Computed values

At the hybrid DFT (HSE06) level, a Ge3≡Ge• dangling bond near the HfO2/Ge(001) interface (0.4 Å inside the Ge from interface 1, where its top (001) surface meets HfO2) (remark: one site in one model; shallow levels aren't counted) shows a stable charge with the Fermi level at the VBM of Ge of 0.00 e and a stable charge with the Fermi level at the CBM of Ge of -1 e. According to HISS, a Ge dangling bond (backed by three O) near the interface of nitrided GeO2 on Ge(001) (5.1 Å into the amorphous GeO2 from interface 1) (remark: one site in one model; shallow levels aren't counted; the defect moves or rebonds away from this site) has a stable charge with the Fermi level at the VBM of Ge of 1 e and a stable charge with the Fermi level at the CBM of Ge of -1 e. At the HISS level, a Ge dangling bond (backed by two Ge and one O) with B in place of the Ge near the interface of Al2O3 on Ge(001) (0.8 Å into the Ge from interface 1, the upper (001) face of Ge against Al2O3) (remark: one site in one model; shallow levels aren't counted; the defect moves or rebonds away from this site) shows a stable charge with the Fermi level at the VBM of Ge of 0.00 e and a stable charge with the Fermi level at the CBM of Ge of -2 e.